Computed values

The (110) facet of orthorhombic Pr2TiO5 [Pnma] (top layer 2 O (out of 3 O), then O (out of 3 O) and Ti) was studied in r²SCAN (remark: 4f levels left out), where its tensile surface stress τ averaged over in-plane directions equals 1.3 N/m. The (110) surface of GeVO4 [Cmmm] (ending in O over V, from the bulk band edges) was studied in r2SCAN+U, where its E_vac − E_VBM equals 6.85 eV. Within r²SCAN, the (111) facet of cubic Tb4PtGa12 [Im-3m] (top layer 3 Ga, then Tb4Ga6) is found to have a workfunction of 4.14 eV. The (010) facet of orthorhombic NaHgPO4 [Cmcm] (top layer half a plane of O, then Hg) was studied in r²SCAN, where its surface energy per unit area equals 0.35 J/m². A fluorine-for-oxygen substitution in orthorhombic Ti3O3N2 [Cmcm] (8f position, fractional coordinates 0, 0.04, 0.12, with the compound's decomposition products as reservoirs) was studied in r2SCAN with HSE06 band edges (remark: further charges may be stable), where its defect formation energy at mid-gap equals -0.49 eV. Within DD-RSH-CAM, a zinc-for-copper substitution in cubic Cu2O [Pn-3m] is found to have an E_ZPL (hole capture, initial charge 0) of 1.43 eV, a Franck-Condon shift dFC for capture of a hole by a center of charge 0 of 0.37 eV, a mean phonon energy ħω for hole capture at q = 0 of 47 meV, a crossing-point barrier for nonradiative multiphonon hole capture by the center in charge state 0 of 0.75 eV, a PL band maximum ħω_max for radiative capture of a VBM hole in charge state 0 of 1.06 eV and a free-to-bound emission linewidth at room temperature (hole capture in charge state 0) of 0.37 eV. A magnesium-for-zirconium substitution neighboring a niobium-for-zirconium substitution in monoclinic ZrO2 was studied in HSE (remark: the host may rearrange around Mg_Zr–Nb_Zr(+2); the host may rearrange around Mg_Zr–Nb_Zr(+1)), where its E(+1/+2) - E_VBM equals 0.54 eV and its E_CBM - E(+1/+2) equals 4.67 eV. Within r²SCAN, the (100) facet of monoclinic Ba3Ga3N5 [C2/c] (top layer Ba, then Ba and 2 N, from the bulk band edges) is found to have an E_vac − E_VBM of 2.08 eV. Within r²SCAN, the (001) facet of orthorhombic Cu2GaF6 [Pnnm] (top layer Cu, then 2 F) is found to have a workfunction of 5.31 eV. The (0001) surface of Bi5Ga3Cl12 [R-3c] (ending in Bi over 3 Cl, from the bulk band edges) was studied in r2SCAN+rVV10, where its E_vac − E_VBM equals 6.56 eV. Within r2SCAN with HSE06 band edges, a europium-for-magnesium substitution in orthorhombic Mg2SiSe4 [Pnma] (on the 4c site with fractional coordinates (0.23, 0.25, 0.49)) is found to have an E(0/+1) - E_VBM of 0.86 eV and an E_CBM - E(0/+1) of 2.21 eV. Within r²SCAN, the (10-1) facet of monoclinic Sr2NdSbO6 [P2_1/c] (top layer O, then O and O, from the bulk band edges) (remark: 4f levels left out) is found to have an electron affinity χ of 1.38 eV.